First-principles data

According to AM05, rhombohedral Fe3Co2Al3 (R3m) (at 3 GPa) has a calculated Eg of 0.00 eV.
In experiments on GaS (phase not stated), the band gap is 2.5 eV (indirect, bulk). According to HSE06, orthorhombic gallium(II) sulfide (Pnnm) (started as P21/c) has a calculated Eg of 3.05 eV.